First-principles data

HSE06 gives the In_Hf defect in hafnium zirconate (space group No. 65) (remark: the host's gap may be too narrow; not checked against measurements) a charge-state transition level (1+/1−) referenced to the VBM of 0.55 eV and a charge-state transition level (1+/1−) under the CBM of 4.81 eV.
HSE06 predicts that In on Si's site next to S on Si's site in diamond cubic Si (space group Fd-3m) (in its lowest form at each charge) has a charge-state transition level (1+/0) referenced to the VBM of 0.94 eV, a linear pressure coefficient of ε(+1/0) − E_VBM of -4 meV/GPa and a pressure coefficient of EC − ε(+1/0) of -13 meV/GPa.